Relaxed structures from a DFT study of these cases:
- an O vacancy with added 2 H near the interface of amorphous SiO2 on amorphous InGaZnO4
- an O vacancy near the interface of amorphous SiO2 on amorphous InGaZnO4

They can include metastable forms and reference structures, such as a clean host or a free molecule. Learned potentials proposed many of the starting structures, and made any amorphous part.

A periodic cell (Ga20H2In20O149Si35Zn20, charge +1, net moment 1 μB), relaxed in r2SCAN:
246
Lattice="11 0 0 0 11 0 0 0 26.3236" pbc="T T T"
O 6.941 4.523 0.044
Si 9.306 9.991 0.095
O 4.728 10.286 0.061
O 7.611 9.983 0.153
O 6.699 1.854 0.321
O 9.785 0.479 0.393
O 4.666 3.77 0.547
O 1.555 7.489 0.512
Zn 0.482 5.796 0.59
O 2.199 2.511 0.723
Ga 6.234 0.121 0.752
O 2.075 10.422 0.794
In 5.446 5.812 0.944
O 9.558 5.943 1.039
O 6.709 7.457 1.123
O 9.984 8.989 1.184
Ga 0.933 8.706 1.913
H 9.422 3.527 1.964
Zn 3.081 3.873 1.972
In 8.67 7.505 1.972
In 1.881 0.996 2.18
O 1.249 4.84 2.201
H 8.636 3.106 2.316
O 6.056 10.772 2.511
O 4.355 5.403 2.683
Zn 4.619 9.351 2.734
Ga 10.924 3.69 2.817
O 2.703 8.438 2.848
O 10.934 7.471 3.094
O 0.729 10.235 3.138
O 0.299 1.961 3.163
O 5.918 2.816 3.152
O 3.498 10.912 3.296
O 3.05 2.523 3.451
Zn 7.718 2.366 3.603
Zn 3.68 6.973 3.745
O 8.162 8.529 3.703
Ga 5.579 4.508 3.806
O 7.066 5.597 3.892
Zn 7.377 10.246 3.914
In 4.989 1.165 4.035
Zn 0.812 5.969 3.991
Ga 2.239 9.841 4.158
O 8.551 0.781 4.268
O 5.158 8.187 4.261
O 10.401 4.497 4.444
In 10.65 0.617 4.66
In 9.962 8.2 4.819
Zn 6.847 7.372 4.912
O 2.46 6.145 4.96
Ga 2.581 2.228 5.22
O 6.123 10.856 5.289
O 1.755 0.581 5.376
In 8.435 4.904 5.376
O 7.302 3.113 5.545
O 4.793 4.583 5.462
O 2.683 9.023 5.708
O 8.622 6.923 5.846
O 10.634 9.845 5.779
O 4.282 1.903 5.929
Zn 5.018 9.277 5.998
O 0.226 6.985 6.076
O 10.133 1.862 6.309
O 1.882 3.59 6.279
Ga 3.19 4.997 6.317
In 7.964 1.235 6.422
Zn 10.904 3.647 6.368
Ga 1.923 7.538 6.529
Ga 5.634 3.492 6.755
O 6.233 7.915 6.947
O 9.481 4.75 7.264
In 2.004 10.491 7.254
O 8.205 10.456 7.434
O 3.066 6.416 7.458
Ga 10.032 6.6 7.493
O 6.154 1.816 7.623
O 6.626 4.889 7.635
O 4.249 10.132 7.597
Ga 4.524 0.947 7.695
Zn 10.073 9.797 7.661
O 4.019 3.914 7.911
Ga 7.534 8.806 7.903
O 2.753 1.279 8.166
O 1.565 8.614 8.161
O 9.237 8.092 8.268
Zn 10.385 1.654 8.374
Zn 5.663 6.593 8.374
O 8.51 2.211 8.453
Ga 2.415 3.04 8.479
O 0.336 10.993 8.471
Ga 7.97 4.017 8.615
O 0.395 6.13 8.749
O 0.573 3.247 8.75
Ga 6.817 1.467 9.439
In 2.292 6.971 9.41
O 4.361 7.631 9.503
O 6.863 9.095 9.607
O 5.032 0.715 9.694
Ga 10.79 4.675 9.668
In 4.776 9.606 9.779
O 6.639 3.299 9.928
Zn 4.857 4.117 9.88
O 8.954 4.927 9.903
Zn 0.935 9.666 10.006
O 3.147 3.036 10.259
O 6.269 6.079 10.413
O 3.479 5.56 10.585
O 2.848 10.127 10.747
O 10.314 10.353 10.849
O 7.675 0.696 10.864
In 8.371 9.63 10.934
In 3.147 1.131 11.007
O 1.384 8.012 11.08
Ga 7.925 5.849 11.209
O 0.539 4.984 11.326
Ga 4.777 6.735 11.324
O 9.768 2.538 11.406
Zn 2.366 4.272 11.543
O 8.951 7.312 11.655
Ga 10.576 0.917 11.829
In 7.74 2.652 11.841
O 1.274 1.625 11.966
O 4.774 8.514 12.034
O 5.701 2.513 12.343
In 0.142 6.921 12.35
Zn 10.563 3.853 12.614
O 7.61 4.65 12.577
In 2.702 8.942 12.738
O 7.585 9.485 12.855
O 3.6 1.117 13.078
O 4.575 5.734 13.074
O 9.921 0.074 13.403
O 2.192 6.879 13.382
Si 5.109 1.546 13.543
O 2.459 4.183 13.47
Ga 5.761 9.205 13.534
O 10.228 5.518 13.638
Zn 8.51 7.89 13.56
O 5.932 0.144 13.656
O 10.405 8.408 13.679
O 1.366 10.182 13.741
Zn 7.91 0.21 13.77
In 5.963 4.237 13.903
Si 3.122 5.64 13.898
In 1.896 2.049 14.002
O 8.213 2.116 14.016
O 10.851 2.701 14.138
Si 10.833 9.904 14.132
O 6.63 7.749 14.396
O 4.078 9.218 14.506
O 5.108 2.548 14.784
Si 9.464 2.567 14.979
Si 9.76 5.475 15.187
O 8.653 6.669 15.405
O 9.093 4.048 15.537
O 6.365 5.303 15.55
O 3.432 5.675 15.484
Si 6.998 6.741 15.628
O 10.368 10.041 15.695
O 2.086 2.035 15.981
O 0.046 5.718 16.119
Si 4.051 9.699 16.075
O 9.721 1.562 16.215
O 5.382 10.595 16.267
O 7.896 10.775 16.448
O 2.74 10.533 16.487
Si 9.503 0.018 16.644
O 4.392 3.754 17.05
Si 3.599 5.137 17.01
O 6.652 7.427 17.047
Si 2.466 1.012 17.137
O 4.212 8.47 17.099
Si 6.512 0.194 17.23
O 6.317 1.794 17.37
O 2.099 4.974 17.624
Si 0.584 5.535 17.62
Si 4.967 2.537 17.912
Si 5.26 7.518 17.878
O 3.794 1.425 17.992
O 4.462 6.124 17.973
O 1.276 0.923 18.229
O 9.919 10.767 18.175
O 0.559 7.014 18.287
O 10.596 4.559 18.462
O 6.467 10.552 18.72
Si 10.916 0.714 19.043
O 10.078 2.081 19.271
O 5.731 8.099 19.329
O 5.368 3.102 19.387
O 2.592 8.145 19.595
Si 10.351 3.593 19.73
Si 1.157 7.399 19.722
Si 5.868 9.628 19.896
O 4.345 9.992 20.338
O 3.128 3.996 20.43
O 0.247 0.043 20.468
O 0.163 8.401 20.516
Si 4.715 3.86 20.633
O 1.376 6.047 20.573
O 0.657 3.536 20.669
O 9.123 4.137 20.669
O 5.254 5.38 20.83
Si 3.324 8.858 20.86
Si 1.787 4.582 21.082
Si 0.6 9.738 21.334
O 6.73 9.805 21.252
O 4.035 7.679 21.739
O 2.174 9.612 21.712
O 5.004 3.026 21.991
Si 5.004 6.423 22.037
Si 8.844 3.973 22.248
O 6.474 6.976 22.382
O 7.595 2.994 22.515
O 1.933 4.709 22.688
O 10.818 9.827 22.731
O 8.893 8.029 22.805
Si 6.74 10.367 22.787
O 6.078 0.843 22.911
Si 6.138 2.444 22.965
O 10.194 3.463 22.982
O 8.523 5.4 23.011
Si 7.84 6.879 23.181
O 8.319 10.593 23.153
O 4.39 5.572 23.307
Si 9.426 9.449 23.404
O 6.057 9.361 23.831
Si 2.951 5.052 23.879
O 5.829 2.962 24.481
Si 10.624 3.508 24.541
O 2.394 6.319 24.743
O 0.755 2.399 24.829
O 3.012 3.682 24.767
O 7.561 6.923 24.796
O 9.676 9.324 24.994
O 2.982 0.912 25.117
O 10.911 4.999 25.148
O 2.838 9.068 25.066
O 9.179 3.24 25.3
Si 2.273 2.374 25.426
In 8.717 5.331 25.608
In 6.18 8.444 25.624
Si 2.767 7.563 25.711
Si 3.132 10.462 25.885
Si 5.957 3.241 26.061
O 4.323 7.284 26.211
Zn 8.642 1.814 26.307

A periodic cell (Ga20H2In20O149Si35Zn20, charge +3, net moment 1 μB), relaxed in r2SCAN:
246
Lattice="11 0 0 0 11 0 0 0 26.3236" pbc="T T T"
O 7.735 9.962 0.172
Zn 0.578 5.946 0.373
O 6.956 1.907 0.476
O 1.685 7.598 0.511
Ga 6.389 0.186 0.644
O 4.87 3.782 0.596
O 2.337 2.58 0.657
O 2.285 10.488 0.783
In 5.598 5.824 0.906
O 9.675 6.105 0.897
O 6.844 7.475 1.1
O 10.2 9.291 1.059
Zn 9.116 1.804 1.228
In 8.867 7.775 1.738
Ga 1.085 8.953 1.792
Zn 3.192 3.975 1.865
O 1.225 4.893 2.014
In 2.142 1.115 2.157
Ga 10.842 3.631 2.312
O 6.061 10.832 2.4
O 4.399 5.525 2.633
Zn 4.655 9.522 2.766
O 2.785 8.6 2.881
O 8.909 1.179 3.041
O 0.007 7.678 2.988
H 8.952 4.942 3.084
O 0.862 10.427 3.061
O 0.66 2.238 3.169
O 6.33 3.08 3.205
O 3.621 0.085 3.433
O 3.355 2.679 3.378
O 9.497 4.267 3.517
Zn 1.123 6.206 3.459
O 8.328 8.832 3.454
Zn 7.72 10.659 3.5
Zn 3.77 7.081 3.713
Ga 5.579 4.622 3.829
In 5.253 1.421 3.857
O 6.989 5.79 4.031
Zn 8.14 2.787 4.066
Ga 2.303 10.013 4.2
O 5.149 8.364 4.346
In 10.644 0.791 4.366
Zn 6.963 7.734 4.47
O 2.402 6.293 4.848
In 10.003 8.322 4.751
O 6.791 0.502 4.956
Ga 2.627 2.33 5.074
O 1.689 0.732 5.298
O 4.702 4.677 5.47
O 9.603 2.091 5.633
O 10.559 10.083 5.697
O 4.347 1.894 5.82
O 7.122 3.329 5.827
O 8.449 7.353 5.75
O 2.62 9.178 5.797
In 7.711 5.41 6.001
O 0.127 7.178 6.131
O 1.926 3.579 6.232
Ga 3.033 5.091 6.209
Zn 4.762 8.809 6.23
In 7.796 1.333 6.594
Ga 1.809 7.694 6.586
Ga 5.441 3.483 6.786
Zn 10.275 3.207 7.059
O 6.148 7.712 7.122
In 1.519 10.68 7.183
O 9.325 5.019 7.303
Ga 4.428 0.819 7.389
O 2.904 6.475 7.413
O 7.974 10.47 7.467
Ga 10.052 6.746 7.593
Zn 9.822 9.917 7.559
O 4.585 10.054 7.653
O 5.974 1.765 7.813
O 6.514 4.933 7.788
O 3.955 3.91 7.933
Ga 7.386 8.797 7.939
O 2.724 1.185 8.028
O 1.489 8.784 8.208
O 8.712 2.445 8.271
Ga 2.316 2.983 8.312
O 9.155 8.189 8.33
O 10.958 0.16 8.496
O 0.495 3.335 8.611
Zn 5.662 6.586 8.637
Ga 7.818 4 8.775
O 0.326 6.226 8.857
In 2.237 6.951 9.451
Zn 9.634 1.197 9.554
Ga 6.367 1.415 9.643
O 4.244 7.577 9.588
Ga 10.749 4.687 9.652
O 6.778 9.017 9.691
Zn 4.675 4.034 9.848
In 4.676 9.541 9.855
O 6.517 3.257 9.993
O 8.912 4.817 10.03
Zn 0.836 9.608 10.029
O 4.836 0.581 10.084
O 2.964 2.927 10.169
O 7.817 0.716 10.501
O 6.26 6.094 10.545
O 3.444 5.475 10.616
O 2.683 10.056 10.811
O 10.254 10.398 10.921
In 8.339 9.482 10.96
In 3.011 1.066 11.078
O 1.29 7.934 11.117
O 0.493 4.887 11.323
Ga 7.909 5.798 11.32
O 9.771 2.291 11.4
Ga 4.715 6.65 11.425
Zn 2.311 4.165 11.524
O 8.941 7.274 11.705
In 7.759 2.536 11.916
O 1.248 1.624 12.114
O 4.711 8.452 12.069
Ga 10.639 0.774 12.173
O 5.739 2.328 12.328
In 0.127 6.822 12.42
Zn 10.601 3.728 12.597
O 7.594 4.53 12.622
In 2.65 8.887 12.768
O 7.555 9.458 12.873
O 3.568 1.037 13.127
O 4.553 5.648 13.113
O 2.178 6.807 13.402
O 2.419 4.123 13.464
Si 5.09 1.443 13.553
O 10.206 5.39 13.644
Zn 8.488 7.867 13.612
Ga 5.718 9.124 13.556
O 9.848 10.902 13.598
O 5.904 0.05 13.732
O 10.393 8.269 13.811
O 1.3 10.1 13.774
In 5.952 4.163 13.946
Si 3.095 5.565 13.929
O 8.204 2.017 14.049
Zn 7.849 0.073 14.07
In 1.962 2.07 14.12
O 10.816 2.56 14.106
Si 10.822 9.752 14.292
O 6.618 7.666 14.389
O 4.04 9.146 14.526
O 5.051 2.496 14.756
Si 9.458 2.485 15.009
Si 9.755 5.395 15.206
O 8.634 6.577 15.413
O 3.413 5.56 15.505
O 9.106 3.961 15.569
O 6.344 5.231 15.582
Si 6.982 6.667 15.643
O 10.414 9.913 15.861
O 2.044 2.028 16.091
O 0.05 5.664 16.116
Si 4.027 9.641 16.091
O 9.757 1.482 16.233
O 5.374 10.521 16.274
O 7.899 10.751 16.346
O 2.73 10.507 16.475
Si 9.509 10.957 16.703
Si 3.592 5.05 17.044
O 6.628 7.383 17.037
O 4.399 3.674 17.104
O 4.186 8.413 17.109
Si 6.516 0.132 17.208
Si 2.444 0.95 17.199
O 6.296 1.723 17.382
O 2.088 4.88 17.642
Si 0.597 5.505 17.623
Si 5.24 7.462 17.882
Si 4.956 2.454 17.977
O 4.448 6.065 17.976
O 3.776 1.348 18.052
O 1.236 0.792 18.259
O 0.647 6.996 18.255
O 9.808 10.775 18.262
O 10.569 4.588 18.483
O 6.583 10.452 18.666
Si 10.873 0.691 19.094
O 10.109 2.101 19.289
O 5.739 8.043 19.321
O 5.369 2.998 19.457
O 2.678 8.177 19.54
Si 10.343 3.617 19.748
Si 1.266 7.394 19.679
Si 5.94 9.576 19.856
O 4.434 10.019 20.278
O 0.192 0.032 20.523
O 3.12 3.834 20.513
O 1.552 6.05 20.527
O 0.262 8.38 20.479
O 0.627 3.611 20.714
Si 4.715 3.785 20.69
O 9.096 4.13 20.685
O 5.174 5.341 20.796
Si 3.4 8.899 20.803
Si 1.828 4.579 21.1
O 6.811 9.749 21.199
Si 0.667 9.716 21.313
O 2.252 9.667 21.644
O 4.109 7.729 21.701
Si 5.034 6.436 21.97
O 5.058 3.04 22.091
Si 8.861 3.93 22.261
O 6.549 6.894 22.254
O 7.64 2.945 22.576
O 1.961 4.76 22.714
O 8.95 7.959 22.701
O 10.928 9.716 22.737
Si 6.831 10.328 22.721
O 6.137 0.786 22.872
Si 6.189 2.382 23.02
O 10.209 3.378 22.974
O 8.421 10.553 23.046
O 8.569 5.348 23.076
Si 7.869 6.853 23.121
O 4.434 5.664 23.299
Si 9.486 9.372 23.306
O 6.186 9.298 23.765
Si 3.023 5.103 23.868
Si 10.731 3.425 24.49
O 5.939 2.811 24.578
O 0.945 2.415 24.728
O 7.579 6.935 24.733
O 3.174 3.739 24.751
O 2.433 6.323 24.804
O 9.669 9.207 24.907
O 2.96 9.102 25.029
O 3.135 0.952 25.07
O 10.883 4.928 25.101
H 9.11 2.065 25.221
Si 2.442 2.415 25.36
O 9.357 3.005 25.363
In 8.795 5.369 25.506
In 6.271 8.468 25.594
Si 2.893 7.608 25.695
Si 3.3 10.502 25.817
Si 6.173 3.2 26.127
O 9.737 0.657 26.191
O 4.436 7.302 26.189
Si 9.393 10.112 26.209
O 7.112 4.539 26.32
O 4.9 10.332 26.253

A periodic cell (Ga20H2In20O149Si35Zn20, charge +2), relaxed in r2SCAN:
246
Lattice="11 0 0 0 11 0 0 0 26.3236" pbc="T T T"
O 7.004 4.605 0.021
O 7.77 10.036 0.161
Zn 0.572 5.911 0.39
O 6.876 1.958 0.462
O 1.687 7.585 0.524
Ga 6.378 0.217 0.609
O 4.78 3.819 0.579
O 2.269 2.578 0.69
Zn 9.013 1.981 0.788
O 2.29 10.464 0.8
In 5.561 5.883 0.909
O 9.668 6.07 0.99
O 6.816 7.544 1.138
O 10.213 9.216 1.053
H 10.337 3.161 1.172
In 8.851 7.768 1.751
Ga 1.079 8.962 1.784
Zn 3.202 3.995 1.85
In 2.149 1.109 2.149
O 1.322 4.949 2.088
O 6.066 10.87 2.37
Ga 0.001 3.657 2.485
O 4.417 5.577 2.654
Zn 4.668 9.557 2.759
O 8.991 1.285 2.898
O 2.776 8.619 2.898
O 0.028 7.718 3.031
O 0.865 10.471 3.048
H 9.128 4.98 3.069
O 6.37 3.138 3.182
O 3.449 2.704 3.341
O 3.626 0.105 3.431
O 0.855 2.322 3.421
O 8.338 8.895 3.448
Zn 7.803 10.775 3.366
Zn 1.172 6.284 3.481
O 9.601 4.316 3.596
Zn 3.789 7.118 3.724
In 5.27 1.468 3.82
Ga 5.607 4.665 3.819
Zn 8.186 2.812 3.972
O 7.003 5.851 4.037
Ga 2.305 10.038 4.209
In 10.629 0.802 4.32
O 5.158 8.411 4.341
Zn 6.975 7.801 4.454
In 9.991 8.355 4.758
O 6.845 0.555 4.873
O 2.427 6.349 4.903
Ga 2.54 2.349 4.957
O 1.72 0.695 5.319
O 4.723 4.721 5.462
O 9.614 2.102 5.61
O 10.557 10.114 5.697
O 4.325 1.934 5.776
O 7.131 3.358 5.811
O 8.431 7.413 5.782
O 2.631 9.168 5.798
In 7.716 5.441 5.985
O 0.115 7.203 6.141
O 1.931 3.58 6.205
Ga 3.054 5.081 6.219
Zn 4.746 8.831 6.217
In 7.798 1.358 6.54
Ga 1.826 7.664 6.551
Ga 5.443 3.487 6.742
Zn 10.271 3.235 7.021
O 6.12 7.731 7.119
In 1.521 10.67 7.182
Ga 4.403 0.845 7.305
O 9.321 5.048 7.303
O 2.884 6.45 7.441
O 7.955 10.495 7.442
Zn 9.805 9.955 7.542
Ga 10.046 6.78 7.602
O 4.585 10.091 7.633
O 5.962 1.762 7.775
O 6.511 4.952 7.781
O 3.956 3.908 7.907
Ga 7.382 8.811 7.902
O 2.728 1.18 8.042
O 8.709 2.457 8.241
O 1.499 8.778 8.206
Ga 2.31 2.98 8.272
O 9.15 8.225 8.348
O 10.962 0.16 8.509
O 0.492 3.352 8.581
Zn 5.66 6.598 8.631
Ga 7.812 4.008 8.749
O 0.301 6.251 8.88
In 2.231 6.962 9.444
Zn 9.632 1.218 9.523
Ga 6.37 1.401 9.587
Ga 10.743 4.69 9.636
O 4.242 7.587 9.59
O 6.767 9.021 9.659
Zn 4.669 4.03 9.818
In 4.667 9.557 9.817
O 6.512 3.245 9.968
O 8.905 4.798 10.025
Zn 0.833 9.606 10.008
O 4.869 0.576 10.138
O 2.955 2.932 10.147
O 7.825 0.718 10.46
O 6.261 6.098 10.542
O 3.447 5.476 10.604
O 2.679 10.059 10.795
In 8.337 9.467 10.917
O 10.252 10.365 10.925
In 3.011 1.07 11.049
O 1.294 7.935 11.124
O 0.487 4.877 11.312
Ga 7.909 5.789 11.31
O 9.768 2.278 11.385
Ga 4.713 6.651 11.416
Zn 2.312 4.168 11.507
O 8.943 7.262 11.694
In 7.748 2.532 11.874
Ga 10.632 0.755 12.149
O 1.242 1.605 12.1
O 4.702 8.445 12.071
O 5.739 2.351 12.343
In 0.126 6.812 12.412
Zn 10.591 3.716 12.582
O 7.601 4.519 12.61
In 2.647 8.884 12.754
O 7.548 9.456 12.838
O 3.567 1.039 13.107
O 4.552 5.642 13.107
O 2.42 4.115 13.449
O 2.175 6.798 13.4
Si 5.084 1.441 13.549
Ga 5.712 9.123 13.544
O 10.208 5.379 13.638
Zn 8.485 7.871 13.59
O 9.851 10.897 13.592
O 5.9 0.047 13.719
O 10.387 8.262 13.805
O 1.302 10.087 13.78
In 5.952 4.147 13.929
Si 3.095 5.557 13.922
Zn 7.849 0.066 14.029
O 8.201 2.002 14.02
In 1.956 2.06 14.1
O 10.812 2.558 14.098
Si 10.819 9.744 14.288
O 6.63 7.68 14.386
O 4.039 9.139 14.527
O 5.044 2.485 14.761
Si 9.448 2.469 14.989
Si 9.745 5.375 15.196
O 8.633 6.564 15.407
O 9.079 3.944 15.544
O 3.407 5.55 15.5
O 6.334 5.234 15.556
Si 6.984 6.665 15.631
O 10.4 9.903 15.855
O 2.05 2.016 16.07
O 0.035 5.614 16.12
Si 4.027 9.636 16.091
O 9.745 1.47 16.216
O 5.366 10.527 16.267
O 7.888 10.741 16.362
O 2.725 10.495 16.48
Si 9.499 10.948 16.701
Si 3.587 5.046 17.042
O 6.631 7.372 17.03
O 4.393 3.669 17.1
O 4.196 8.414 17.116
Si 6.504 0.128 17.215
Si 2.439 0.946 17.189
O 6.289 1.72 17.388
O 2.085 4.883 17.642
Si 0.583 5.481 17.63
Si 5.248 7.454 17.883
O 3.767 1.345 18.047
Si 4.948 2.453 17.98
O 4.453 6.058 17.969
O 1.223 0.804 18.238
O 0.612 6.988 18.229
O 9.811 10.765 18.258
O 10.579 4.56 18.51
O 6.543 10.447 18.673
Si 10.872 0.688 19.092
O 10.09 2.085 19.292
O 5.752 8.026 19.322
O 5.354 2.997 19.458
O 2.652 8.104 19.55
Si 1.208 7.376 19.668
Si 10.348 3.59 19.783
Si 5.915 9.562 19.868
O 4.394 9.96 20.276
O 0.22 8.396 20.439
O 0.221 0.033 20.514
O 3.123 3.929 20.463
O 1.412 6.023 20.518
O 0.649 3.539 20.727
Si 4.706 3.785 20.697
O 9.122 4.114 20.726
O 5.25 5.31 20.848
Si 3.377 8.828 20.813
Si 1.8 4.578 21.096
O 6.773 9.767 21.211
Si 0.65 9.704 21.308
O 2.231 9.601 21.649
O 4.09 7.662 21.707
Si 5.04 6.394 22.028
O 4.969 2.982 22.08
Si 8.841 3.921 22.303
O 6.522 6.909 22.36
O 7.551 2.997 22.526
O 1.954 4.78 22.692
O 8.93 7.964 22.717
O 10.909 9.712 22.724
Si 6.821 10.343 22.738
O 6.127 0.798 22.909
Si 6.138 2.399 23.024
O 8.413 10.555 23.035
O 10.142 3.342 23.06
O 8.562 5.354 23.078
Si 7.88 6.844 23.178
O 4.419 5.601 23.329
Si 9.473 9.377 23.318
O 6.178 9.313 23.783
Si 2.978 5.087 23.884
O 5.864 2.871 24.563
Si 10.578 3.392 24.622
O 0.81 2.372 24.821
O 3.057 3.72 24.765
O 2.434 6.343 24.791
O 7.632 6.934 24.796
O 9.667 9.213 24.911
O 2.929 9.113 25.023
O 3.058 0.958 25.085
O 10.946 4.931 25.119
Si 2.32 2.403 25.386
O 9.191 3.167 25.47
In 8.802 5.3 25.587
In 6.314 8.491 25.606
Si 2.879 7.619 25.693
Si 3.277 10.507 25.812
Si 6.093 3.255 26.114
O 4.431 7.343 26.18
Si 9.454 10.126 26.228
O 4.885 10.362 26.23
O 9.961 0.602 26.277

A periodic cell (Ga20H2In20O149Si35Zn20, charge +2), relaxed in r2SCAN:
246
Lattice="11 0 0 0 11 0 0 0 26.3236" pbc="T T T"
O 9.956 0.555 0.127
O 6.966 4.545 0.084
O 7.715 10.01 0.193
O 6.829 1.896 0.408
Zn 8.891 2.034 0.401
Zn 0.463 5.88 0.435
O 1.649 7.508 0.513
O 4.705 3.746 0.575
Ga 6.319 0.159 0.702
O 2.182 2.527 0.658
O 2.131 10.374 0.722
In 5.454 5.823 0.927
O 9.566 6.067 0.928
O 6.721 7.483 1.112
O 10.127 9.127 1.101
H 9.878 3.114 1.368
Zn 2.988 3.924 1.844
In 8.728 7.703 1.773
Ga 1.023 8.842 1.806
In 1.804 0.989 2.005
O 1.081 4.833 2.113
O 6.024 10.751 2.451
Ga 10.706 3.628 2.642
O 4.236 5.522 2.599
Zn 4.573 9.499 2.717
O 2.793 8.611 2.881
O 0.06 7.602 3.009
O 6.178 2.907 3.143
O 0.779 10.363 3.051
O 8.855 0.948 3.222
H 7.404 5.354 3.179
O 3.46 0.216 3.277
O 0.743 2.24 3.349
Zn 1.171 6.152 3.523
Zn 8.017 2.61 3.643
O 3.476 3.053 3.561
O 8.22 8.632 3.564
Zn 7.657 10.483 3.628
O 9.308 4.127 3.75
Ga 5.122 4.291 3.77
Zn 3.784 7.083 3.752
In 5.205 1.252 3.948
O 6.757 5.56 3.871
Ga 2.263 10.058 4.181
O 5.173 8.33 4.342
In 10.583 0.71 4.428
In 9.979 8.183 4.726
Zn 6.889 7.519 4.788
O 2.442 6.271 4.901
Ga 2.529 2.329 5.027
O 6.621 0.219 5.127
O 1.679 0.665 5.339
O 4.752 4.732 5.525
In 8.345 4.856 5.506
O 8.549 6.893 5.606
O 10.496 9.945 5.642
O 7.122 3.184 5.746
O 2.629 9.152 5.741
O 4.251 1.83 5.777
O 9.734 1.922 5.865
O 0.154 7.078 6.097
Zn 4.794 8.966 6.162
O 1.927 3.545 6.303
Ga 3.069 5.034 6.273
In 7.816 1.284 6.545
Ga 1.84 7.636 6.52
Ga 5.585 3.623 6.833
O 6.23 7.865 7.003
In 1.692 10.638 7.24
Zn 10.418 2.982 7.251
O 9.416 4.838 7.339
Ga 4.444 0.894 7.37
O 2.918 6.45 7.427
Ga 10.033 6.631 7.522
Zn 9.924 9.872 7.509
O 4.465 10.109 7.641
O 8.085 10.551 7.656
O 5.996 1.802 7.789
O 6.588 4.946 7.787
O 4.014 3.932 7.943
Ga 7.437 8.861 7.966
O 2.77 1.212 8.128
O 9.165 8.131 8.155
O 1.533 8.732 8.166
O 8.702 2.385 8.343
Ga 2.39 3.01 8.362
O 0.062 0.072 8.52
Zn 5.723 6.613 8.497
Ga 7.91 4.032 8.726
O 0.583 3.308 8.757
O 0.321 6.234 8.84
In 2.251 6.992 9.415
Zn 9.601 1.077 9.539
O 4.309 7.597 9.512
Ga 6.419 1.44 9.604
Ga 10.782 4.712 9.675
O 6.799 8.993 9.701
In 4.686 9.566 9.824
Zn 4.77 4.113 9.857
O 6.586 3.268 9.998
O 8.944 4.855 10.034
Zn 0.833 9.656 10.002
O 4.905 0.587 10.111
O 3.076 2.982 10.214
O 6.253 6.075 10.502
O 7.8 0.709 10.563
O 3.435 5.543 10.601
O 2.695 10.084 10.782
O 10.229 10.45 10.91
In 3.047 1.095 11.047
In 8.312 9.531 11.004
O 1.283 7.98 11.091
O 0.52 4.928 11.346
Ga 7.902 5.82 11.296
O 9.766 2.334 11.415
Ga 4.732 6.693 11.372
Zn 2.345 4.213 11.521
O 8.918 7.309 11.696
In 7.753 2.586 11.888
O 1.266 1.642 12.091
O 4.713 8.48 12.05
Ga 10.637 0.831 12.167
O 5.739 2.393 12.365
In 0.128 6.854 12.398
Zn 10.59 3.761 12.59
O 7.592 4.576 12.623
In 2.646 8.918 12.737
O 7.548 9.471 12.917
O 3.571 1.051 13.111
O 4.554 5.686 13.093
O 2.175 6.845 13.391
O 2.43 4.161 13.467
Si 5.081 1.472 13.56
O 10.191 5.422 13.628
Zn 8.476 7.859 13.613
Ga 5.708 9.144 13.559
O 9.848 10.928 13.579
O 5.898 0.079 13.731
O 10.382 8.291 13.79
O 1.298 10.111 13.769
In 5.931 4.181 13.923
Si 3.102 5.61 13.916
O 8.203 2.043 14.045
Zn 7.843 0.113 14.056
In 1.974 2.102 14.095
O 10.822 2.58 14.099
Si 10.813 9.773 14.272
O 6.591 7.668 14.388
O 4.033 9.164 14.523
O 5.014 2.518 14.768
Si 9.462 2.5 15
Si 9.746 5.415 15.188
O 8.618 6.591 15.404
O 3.418 5.615 15.497
O 9.115 3.977 15.564
O 6.338 5.229 15.576
Si 6.964 6.671 15.636
O 10.389 9.923 15.84
O 2.024 2.031 16.07
O 0.043 5.696 16.091
Si 4.019 9.655 16.089
O 9.749 1.49 16.222
O 5.364 10.535 16.277
O 7.882 10.765 16.373
O 2.72 10.516 16.478
Si 9.497 10.965 16.696
Si 3.581 5.089 17.034
O 6.621 7.388 17.035
O 4.365 3.7 17.089
O 4.181 8.429 17.112
Si 6.495 0.153 17.221
Si 2.43 0.966 17.186
O 6.278 1.747 17.369
O 2.074 4.94 17.627
Si 0.57 5.529 17.603
Si 5.238 7.48 17.885
O 3.761 1.371 18.036
Si 4.937 2.484 17.956
O 4.447 6.083 17.981
O 0.571 7.017 18.247
O 9.816 10.764 18.249
O 1.227 0.816 18.254
O 10.556 4.576 18.436
O 6.525 10.491 18.692
Si 10.862 0.7 19.084
O 10.066 2.096 19.252
O 5.735 8.064 19.324
O 5.356 3.031 19.431
O 2.61 8.153 19.548
Si 10.325 3.611 19.709
Si 1.177 7.405 19.68
Si 5.893 9.597 19.878
O 4.37 9.99 20.288
O 3.119 3.953 20.434
O 0.185 0.056 20.52
O 1.41 6.054 20.529
O 0.187 8.412 20.469
O 0.638 3.562 20.637
O 9.092 4.148 20.639
Si 4.703 3.82 20.665
O 5.238 5.347 20.819
Si 3.34 8.864 20.813
Si 1.784 4.585 21.057
O 6.744 9.788 21.231
Si 0.614 9.731 21.321
O 4.039 7.681 21.698
O 2.197 9.637 21.657
O 4.978 3.021 22.05
Si 5 6.419 22.003
Si 8.825 3.964 22.219
O 6.471 6.965 22.342
O 7.568 3.003 22.487
O 1.921 4.723 22.664
O 8.891 8.006 22.745
O 10.871 9.75 22.74
Si 6.784 10.37 22.757
O 6.1 0.832 22.901
O 10.182 3.441 22.925
Si 6.142 2.433 22.994
O 8.517 5.388 22.999
Si 7.834 6.87 23.147
O 8.372 10.587 23.073
O 4.381 5.593 23.288
Si 9.441 9.414 23.35
Si 2.948 5.058 23.847
O 6.125 9.36 23.815
O 5.866 2.916 24.532
Si 10.579 3.46 24.492
O 3.03 3.689 24.739
O 2.387 6.309 24.741
O 0.76 2.39 24.76
O 7.559 6.913 24.764
O 9.645 9.26 24.943
O 2.902 9.061 25
O 2.987 0.914 25.076
O 10.897 4.954 25.099
O 9.127 3.192 25.224
Si 2.271 2.378 25.345
In 8.716 5.295 25.544
In 6.236 8.454 25.6
Si 2.826 7.564 25.666
Si 3.203 10.457 25.804
Si 6.026 3.224 26.108
O 4.378 7.283 26.146
Si 9.401 10.088 26.308
O 4.793 10.336 26.309
